Simulation summary

Compound & Symmetry & System & Functional & Result \\
\hline
Ta$_{2}$Zr$_{2}$HfN$_{5}$ & #166 & - & WC & near-Fermi-level density of states (DOS, window half-width ≈ 0.2 eV) 0.345 states/eV per atom \\
Al$_{2}$Ga$_{4}$P$_{3}$As$_{3}$ & #115 & - & HSE06@PBE & calculated energy band gap 1.92 eV \\
In$_{3}$PAsSb & #8 & +2.4% biaxial strain in the (100) plane & PBEsol & cell volume per atom 29.9 Å³ per atom \\
HfNbN2 & Pmmn & - & r2SCAN & near-Fermi-level density of states (DOS, window half-width ≈ 0.2 eV) 0.278 states/eV per atom \\
LiC & #71 & +3% uniaxial strain along [001], other dimensions held & PBE & mean NN distance 1.742 Å; minimum first-shell coordination distance d$_{min}$ of Li 2.225 Å; longest Li–neighbour distance in the first coordination sphere 2.633 Å \\
Sn$_{2}$Cu$_{3}$Rh$_{3}$ & #166 & - & SevenNet-l3i5 (machine-learned potential) & lowest Γ-point phonon frequency excluding acoustic modes (imaginary reported as negative) 37.23 cm-1 \\
monoclinic ZrO$_{2}$ & - & +0.75% biaxial strain in the (001) plane & MACE-MPA-0 (machine-learned potential) & elastic strain energy 1.479 meV per atom; average in-plane stress (tensile positive) 2.517 GPa \\
WSSe & - & sheet, +2% uniaxial strain along a shortest lattice vector & HSE06@PBE & E$_{vac}$ − E$_{CBM}$ 3.53 eV \\
Mg2SSe & P-4m2 & +1.2% biaxial strain in the (001) plane & HSE06@PBE & calculated min. direct gap 3.668 eV \\
ordered Rb$_{0.6}$Na$_{0.4}$Br & #139 & +3% biaxial strain in the (001) plane & PBE & electron effective mass m* 0.40 m₀ \\
In3AlGaN2P3 & Cm & on the lattice of In3AlGaN2As3 & HSEsol & calculated energy band gap 0.00 eV \\
GaRu$_{2}$ & #65 & - & LAK & near-Fermi-level density of states (DOS, window half-width ≈ 0.4 eV) 0.955 states/eV per atom \\